Simulation summary

At the HSE06 on r2SCAN+rVV10 geometries level, wurtzite GaN with Zn on 8.33% of the cation sites and Zr on 8.33% of the cation sites ((0001) film at 0% biaxial strain, one quasi-random Ga40Zn4Zr4N48 cell, lowest unconstrained path found for polarization reversal in 48 formula units) (remark: not checked against measurements) shows a ΔE_sw (switching barrier) of 94.7 meV per formula unit.
According to DFT (LDA), wurtzite AlN with Ti on 2.08% of the cation sites and C on 2.08% of the anion sites (stress-free, one quasi-random Al47TiCN47 cell, lowest unconstrained path found for polarization reversal in 48 formula units) (remark: not checked against measurements) has a ΔE_sw (switching barrier) of 92.9 meV per formula unit.
At the DFT-PBEsol level, Zn and Zr co-doped wurtzite AlN (8.33% and 8.33% of cation sites, respectively) (film orientation (0001), +3% biaxial strain, single quasi-random Al40Zn4Zr4N48 supercell, lowest unconstrained path located for switching 48 formula units) (remark: not checked against measurements) shows a ΔE_sw (switching barrier) of 62.9 meV per formula unit.
At the HSE06 on r2SCAN+rVV10 geometries level, polar orthorhombic (Pca21) Hf0.5Zr0.5O2 ((101) film at 0% biaxial strain, one quasi-random Hf16Zr16O64 cell, uniform polarization reversal through the tetragonal structure) (remark: not checked against measurements) shows a ΔE_sw (switching barrier) of 61.1 meV per formula unit.
At the HSE06 on r2SCAN+rVV10 geometries level, polar orthorhombic (Pca21) Hf0.5Zr0.5O2 with Mg on 6.25% of the cation sites and Nb on 12.5% of the cation sites (stress-free, one quasi-random Hf13Zr13Nb4Mg2O64 cell, lowest unconstrained path found for polarization reversal in 32 formula units) (remark: not checked against measurements) shows a ΔE_sw (switching barrier) of 28.5 meV per formula unit.
According to HSE06 on r2SCAN+rVV10 geometries, the polar o-phase of ZrO2 (Pca2₁) ((101) film, ε_biax = +1%, homogeneous ferroelectric switching, oxygen-crossing path, Pbcm intermediate structure) (remark: not checked against measurements) has a ΔE_sw (switching barrier) of 183.4 meV per formula unit.
According to DFT (LDA), Si,Sn-codoped polar orthorhombic HfO2 (Pca2₁) with 3.12% Si and 3.12% Sn on the cation sites (σ = 0, Hf30SiSnO64 SQS (one configuration), homogeneous P reversal through Pbcm, O anions traversing the metal planes) (remark: not checked against measurements) has a ΔE_sw (switching barrier) of 168.8 meV per formula unit, an energy difference between the reversed and initial states at fixed dopant positions of 1.6 meV per formula unit and a ½ΔP on switching, c-axis component of 73.0 μC/cm².
At the HSE06 on r2SCAN+rVV10 geometries level, Zn and Ti co-doped wurtzite AlN (8.33% and 8.33% of cation sites, respectively) ((0001) layer under equibiaxial strain of 0%, one Al40Zn4Ti4N48 special quasi-random cell, domain-wall-free polarity inversion through the h-BN-like layered structure) (remark: not checked against measurements) shows a ΔE_sw (switching barrier) of 354.0 meV per formula unit.
At the DFT (LDA) level, HfO2 (polar orthorhombic Pca2₁) doped with Sc on 6.25% of the cation sublattice and charge-balanced by vacancies on 1.56% of O sites ((111) film, -2% biaxial strain, Hf30Sc2O63 SQS cell, homogeneous polarization switching via the tetragonal phase) (remark: not checked against measurements; the tetragonal structure is no minimum here, so the path may pass by others) shows a ΔE_sw (switching barrier) of 49.5 meV per formula unit, an energy difference between the reversed and initial states at fixed dopant positions of 2.5 meV per formula unit and a ½ΔP on switching, c-axis component of 56.0 μC/cm².
According to DFT-r2SCAN, vacancy-compensated 12.5 cation% La-doped HfO2 in the polar Pca21 structure (3.12% of O sites vacant, dopants grouped on neighbouring cation sites) (σ = 0, Hf28La4O62 cell, uniform +P → tetragonal → −P switching) (remark: not checked against measurements; the polar phase is strongly distorted) has a ΔE_sw (switching barrier) of 18.3 meV per formula unit, an energy difference between the reversed and initial states at fixed dopant positions of 0.2 meV per formula unit and a ½ΔP on switching, c-axis component of 37.7 μC/cm².
According to r2SCAN+rVV10, ferroelectric orthorhombic HfO2 (space group Pca21) with 3.12% of the anion sites occupied by N and 3.12% by H (Hf32O60N2H2 cell, zero applied stress, homogeneous P reversal with polar → spacer and spacer → polar layer transformation) (remark: not checked against measurements; another path to the same state is lower) has a ΔE_sw (switching barrier) of 114.8 meV per formula unit.
At the r2SCAN+rVV10 level, wurtzite Zn0.67Mg0.33O with hafnium substituted on 4.17% of cation sites and a compensating cation-vacancy concentration of 4.17% of cation sites (σ = 0, Zn28Mg16Hf2O48 SQS (one configuration), lowest path found for P reversal of 48 f.u., no constraint on the path) (remark: not checked against measurements) shows a ΔE_sw (switching barrier) of 13.1 meV per formula unit.
According to r2SCAN+rVV10, polar orthorhombic (Pca21) ZrO2 with In on 6.25% of the cation sites and compensating vacancies on 1.56% of the O sites ((111) film at +2% biaxial strain, one quasi-random Zr30In2O63 cell, uniform polarization reversal with oxygen crossing the cation planes, through Pbcm) (remark: not checked against measurements) has a ΔE_sw (switching barrier) of 167.5 meV per formula unit, an energy difference between the reversed and initial states at fixed dopant positions of 12.6 meV per formula unit, a ½ΔP on switching, c-axis component of 71.3 μC/cm² and a spontaneous polarisation normal to the film surface, P_s,⊥ of 40.6 μC/cm².
According to DFT-r2SCAN, Mg and Si co-doped wurtzite Al0.67Sc0.33N (4.17% and 4.17% of cation sites, respectively) (σ = 0, Al28Sc16Si2Mg2N48 SQS (one configuration), lowest path found for P reversal of 48 f.u., no constraint on the path) (remark: not checked against measurements) has a ΔE_sw (switching barrier) of 59.4 meV per formula unit.
At the r2SCAN+rVV10 level, polar orthorhombic (Pca21) ZrO2 with Al on 6.25% of the cation sites and Ta on 6.25% of the cation sites ((001) film at -2% biaxial strain, one quasi-random Zr28Al2Ta2O64 cell, uniform polarization reversal with the polar and spacer layers swapping roles) (remark: not checked against measurements) shows a ΔE_sw (switching barrier) of 46.9 meV per formula unit, an energy difference between the reversed and initial states at fixed dopant positions of 9.7 meV per formula unit and a ½ΔP on switching, c-axis component of 56.2 μC/cm².
At the r2SCAN+rVV10 level, polar orthorhombic (Pca21) Hf0.75Zr0.25O2 with Ge on 3.12% of the cation sites (unstressed, one Hf23Zr8GeO64 SQS, uniform polarization inversion, polar → tetragonal → reversed polar) (remark: not checked against measurements) shows a ΔE_sw (switching barrier) of 44.6 meV per formula unit, an energy difference between the reversed and initial states at fixed dopant positions of -1.3 meV per formula unit and a ½ΔP on switching, c-axis component of 49.5 μC/cm².
At the DFT (LDA) level, Ca and Si co-doped wurtzite Al0.75Sc0.25N (2.08% and 2.08% of cation sites, respectively) (σ = 0, Al34Sc12SiCaN48 SQS (one configuration), lowest path found for P reversal of 48 f.u., no constraint on the path) (remark: not checked against measurements) shows a ΔE_sw (switching barrier) of 71.6 meV per formula unit.
According to HSE06 on r2SCAN+rVV10 geometries, HfO2 (polar orthorhombic Pca2₁) doped with Gd on 6.25% of the cation sublattice and charge-balanced by vacancies on 1.56% of O sites ((111) film, 0% biaxial strain, Hf30Gd2O63 SQS cell, homogeneous polarization switching via Pbcm with O crossing the cation planes) (remark: not checked against measurements) has a ΔE_sw (switching barrier) of 185.8 meV per formula unit.
According to DFT-r2SCAN, HfO2 (polar orthorhombic Pca2₁) doped with La on 6.25% of the cation sublattice and charge-balanced by vacancies on 1.56% of O sites (film orientation (001), -3% biaxial strain, single quasi-random Hf30La2O63 supercell, lowest unconstrained path located for switching 32 formula units) (remark: not checked against measurements; the path passes a structure below both polar states) has a ΔE_sw (switching barrier) of 28.0 meV per formula unit.
At the r2SCAN+rVV10 level, ZrO2 (polar orthorhombic Pca2₁) doped with Ga on 6.25% of the cation sublattice and charge-balanced by vacancies on 1.56% of O sites (film orientation (001), 0% biaxial strain, single quasi-random Zr30Ga2O63 supercell, lowest unconstrained path located for switching 32 formula units) (remark: not checked against measurements) shows a ΔE_sw (switching barrier) of 22.7 meV per formula unit.
At the DFT-PBEsol level, La,Nb-codoped polar orthorhombic HfO2 (Pca2₁) with 6.25% La and 6.25% Nb on the cation sites ((001) film, +2% biaxial strain, Hf28La2Nb2O64 SQS cell, homogeneous polarization switching with polar and spacer layers interchanged) (remark: not checked against measurements) shows a ΔE_sw (switching barrier) of 9.5 meV per formula unit, an energy difference between the reversed and initial states at fixed dopant positions of -3.2 meV per formula unit and a ½ΔP on switching, c-axis component of 43.9 μC/cm².
At the DFT-r2SCAN level, Hf0.5Zr0.5O2 (polar orthorhombic Pca2₁) doped with Mg on 6.25% of the cation sublattice and charge-balanced by vacancies on 3.12% of O sites ((001) film, +2% biaxial strain, Hf15Zr15Mg2O62 SQS cell, homogeneous polarization switching via Pbcm with O crossing the cation planes) (remark: not checked against measurements) shows a ΔE_sw (switching barrier) of 170.1 meV per formula unit, an energy difference between the reversed and initial states at fixed dopant positions of 19.3 meV per formula unit and a ½ΔP on switching, c-axis component of 71.9 μC/cm².
At the r2SCAN+rVV10 level, Mg,Mo-codoped polar orthorhombic ZrO2 (Pca2₁) with 6.25% Mg and 6.25% Mo on the cation sites (σ = 0, Zr28Mg2Mo2O64 SQS (one configuration), lowest path found for P reversal of 32 f.u., no constraint on the path) (remark: not checked against measurements; the saddle is unconfirmed) shows a ΔE_sw (switching barrier) of 17.7 meV per formula unit.
According to r2SCAN+rVV10, Ca and Hf co-doped wurtzite AlN (8.33% and 8.33% of cation sites, respectively) (film orientation (0001), +3% biaxial strain, single quasi-random Al40Ca4Hf4N48 supercell, lowest unconstrained path located for switching 48 formula units) (remark: not checked against measurements) has a ΔE_sw (switching barrier) of 60.4 meV per formula unit.
According to DFT (LDA), wurtzite ZnO with Ti on 4.17% of the cation sites and compensating vacancies on 4.17% of the cation sites (stress-free, one quasi-random Zn44Ti2O48 cell, uniform polarization reversal through the layered hexagonal structure) (remark: not checked against measurements) has a ΔE_sw (switching barrier) of 81.5 meV per formula unit, an energy difference between the reversed and initial states at fixed dopant positions of 0.0 meV per formula unit and a ½ΔP on switching, c-axis component of 86.9 μC/cm².
According to r2SCAN+rVV10, wurtzite GaN with Sr on 4.17% of the cation sites and Si on 4.17% of the cation sites (stress-free, one quasi-random Ga44Sr2Si2N48 cell, lowest unconstrained path found for polarization reversal in 48 formula units) (remark: not checked against measurements) has a ΔE_sw (switching barrier) of 111.3 meV per formula unit.
According to r2SCAN+rVV10, HfO2 (polar orthorhombic Pca2₁) doped with In on 6.25% of the cation sublattice and charge-balanced by vacancies on 1.56% of O sites (film orientation (001), 0% biaxial strain, single quasi-random Hf30In2O63 supercell, lowest unconstrained path located for switching 32 formula units) (remark: not checked against measurements; the path passes a structure below both polar states) has a ΔE_sw (switching barrier) of 39.8 meV per formula unit.
According to DFT-r2SCAN, Ca and Zr co-doped wurtzite AlN (16.7% and 16.7% of cation sites, respectively) (film orientation (0001), -3% biaxial strain, single quasi-random Al32Ca8Zr8N48 supercell, lowest unconstrained path located for switching 48 formula units) (remark: not checked against measurements) has a ΔE_sw (switching barrier) of 33.8 meV per formula unit.
At the DFT-r2SCAN level, Pca2₁ ZrO2 with 3.12% Y on cation sites and 1.56% Cl on anion sites (σ = 0, Zr31YO63Cl SQS (one configuration), homogeneous P reversal through Pbcm, O anions traversing the metal planes) (remark: not checked against measurements) shows a ΔE_sw (switching barrier) of 134.8 meV per formula unit, an energy difference between the reversed and initial states at fixed dopant positions of 5.5 meV per formula unit and a ½ΔP on switching, c-axis component of 65.8 μC/cm².
At the r2SCAN+rVV10 level, wurtzite GaN with Zn on 16.7% of the cation sites and Zr on 16.7% of the cation sites ((0001) film at -2% biaxial strain, one quasi-random Ga32Zn8Zr8N48 cell, lowest unconstrained path found for polarization reversal in 48 formula units) (remark: not checked against measurements) shows a ΔE_sw (switching barrier) of 103.4 meV per formula unit.
According to DFT (LDA), polar orthorhombic (Pca21) HfO2 with Er on 6.25% of the cation sites and compensating vacancies on 1.56% of the O sites ((111) film at 0% biaxial strain, one quasi-random Hf30Er2O63 cell, uniform polarization reversal with oxygen crossing the cation planes, through Pbcm) (remark: not checked against measurements) has a ΔE_sw (switching barrier) of 164.9 meV per formula unit, an energy difference between the reversed and initial states at fixed dopant positions of 2.6 meV per formula unit and a ½ΔP on switching, c-axis component of 66.9 μC/cm².
At the DFT (LDA) level, Hf0.5Zr0.5O2 (polar orthorhombic Pca2₁) doped with Sr on 3.12% of the cation sublattice and charge-balanced by vacancies on 1.56% of O sites ((001) film, +3% biaxial strain, Zr16Hf15SrO63 SQS cell, homogeneous polarization switching via Pbcm with O crossing the cation planes) (remark: not checked against measurements) shows a ΔE_sw (switching barrier) of 139.2 meV per formula unit, an energy difference between the reversed and initial states at fixed dopant positions of 0.6 meV per formula unit and a ½ΔP on switching, c-axis component of 68.0 μC/cm².